First-principles data

Calculations on C_Al in wurtzite AlN [P6_3mc] (charge -2, spin 1/2, about Cs symmetry, nucleus: Al with 4 N at 1.89 to 1.98 Å and 1 C at 2.13 Å, 2.13 Å from the atom with the most spin, mean of 2 alike) with HSE06 (remark: this charge is never the stable one) yield a ²⁷Al quadrupolar coupling constant of -2.60 MHz, a quadrupole asymmetry parameter of 0.67, an atomic spin population (Voronoi partitioning) of 0.013 electrons, an integrated s spin density inside the atomic PAW sphere of -0.001 electrons, a p-projected spin magnetization within the atom's PAW sphere of 0.003 electrons and a d-projected spin magnetization within the atom's PAW sphere of 0.005 electrons.

With HSE06, we obtain for C on O's site next to N on O's site in alpha-Al2O3 [R-3c] (charge +1, spin 1, about C1 symmetry, nucleus: Al with 4 O at 1.75 to 2.18 Å, 1 N at 1.90 Å and 1 C at 2.02 Å, 2.02 Å from the atom with the most spin) (remark: the ground state is unsure; the sign means little, as η is near 1) a ²⁷Al quadrupolar coupling constant of -8.83 MHz and a quadrupole asymmetry parameter of 0.95.

With PBEsol on HSE06 geometries, we obtain for Al_i in diamond cubic Si (charge +2, spin 1/2, about Td symmetry, nucleus: Al with 10 Si at 2.48 to 2.77 Å, part of the defect and with the most spin) (remark: another electronic state than HSE06's; not a gapped ground state in this method) a ²⁷Al quadrupolar coupling constant of 0.00 MHz and an atomic spin population (Voronoi partitioning) of 0.001 electrons.

Calculations on Al_Si–H_i in orthorhombic N2OSi2 [Cmc2_1] (charge -1, spin 1/2, about C1 symmetry, nucleus: Al with 1 O at 1.71 Å and 3 N at 1.83 to 1.84 Å, part of the defect, 3.29 Å from the atom with the most spin) with r2SCAN on HSE06 geometries (remark: this charge is never the stable one) yield a ²⁷Al quadrupolar coupling constant of 2.50 MHz and an atomic spin population (Voronoi partitioning) of 0.000 electrons.